Calculated properties

| Crystal | System | Theory | Remark | Result |
|---|---|---|---|---|
| amorphous In-Ga-O with In:Ga = 2:1 | Ga atom (bonded to 4 O; 3.79 Å from the defect) at interstitial H (charge -1; as a hydroxyl; nearest metals Ga at 2.4 Å, In at 2.7 Å, In at 2.8 Å, In at 2.8 Å and In at 3.2 Å) | HSE06 on r2SCAN geometries | such values missed their lab check; a learned potential made the glass; it may ionize in a larger cell; metals trap two of the electrons, and in HSE06 such forms are almost never as stable as charge +1 | ⁷¹Ga quadrupolar coupling constant C_Q 18.7 MHz |
| intermediate in the aqueous cleavage of the Ga-P bond of Ga(OH)2(H2O)-PH2 (a cluster model of GaP) by acid hydrolysis with H3O⁺ | 3 further explicit waters, etchant at 1 mol/L, hydrolysis; at this point: with the bond whole and no new group other than water on the metal | ωB97M-V/SMD//B3LYP-D4 | - | Wiberg index of the scissile Ga–P bond to the leaving group 0.66; central Ga atomic charge (IAO) 1.26 e; IAO charge on the leaving P 0.30 e |
| amorphous In-Ga-Zn oxide (In:Ga:Zn = 2:2:1) | O atom (bonded to 2 In, 1 Ga and 1 Zn at 1.94 to 2.34 Å), defect-free, quenched sample 1 | HSE06 on r2SCAN geometries | such values missed their lab check; a learned potential made the glass; the sign means little, as η is near 1 | ¹⁷O quadrupole coupling C_Q (eQV_zz/h) 3.69 MHz |
| elemental silicon-I | pair made of a substitutional S dopant and interstitial F (S_Si–F_i), charge +1, C1 symmetry | PBEsol at r2SCAN's lattice | - | F-Si bond distance at the defect in the 64-site cell with one k-point 1.636 Å; average S–Si bond length (3 bonds of the defect S, 64-site supercell, single k-point) 2.305 Å |